DFT results

| Formula | Space group | System | Method | Result |
|---|---|---|---|---|
| monopotassium oxalate (KHC2O4) | #14 | (10-2) face, O-terminated, with C beneath, from the bulk band edges | r2SCAN+rVV10 | electron affinity 3.28 eV |
| CrS6ScY2 (111) | #14 | S-terminated, with 3 S beneath | r2SCAN | surface energy 0.76 J/m² |